DFT results

crystal & space group & functional & result \\
\hline
CsCl-type LaTl & Pm-3m & PBE & net magnetic moment μ 0.0 μ_B/atom \\
hexagonal KLiBeF4 & P63, no. 173 & r2SCAN & density 2.32 g/cm³; energy relative to the most stable decomposition products -1 meV atom⁻¹; cohesive energy of the solid 4.72 eV per atom \\
orthorhombic LiEuInS3 & Cmcm, no. 63 & r²SCAN+rVV10 & ΔEf -1.4 eV per atom \\
Co2Al3F15 & P2/m & r²SCAN+U & ΔEf -3.2 eV per atom \\